Q: What does r2SCAN on HSE06 geometries give for Sc on the Hf site (Sc_Hf) in monoclinic hafnium oxide in P2_1/c (charge +1, spin 1, about C1 symmetry, nucleus: Hf with 7 O at 2.04 to 2.24 Å, 2.16 Å from the atom with the most spin) (remark: a lower, rearranged state exists)?
A: The Voronoi atomic spin population ρ is -0.013 electrons.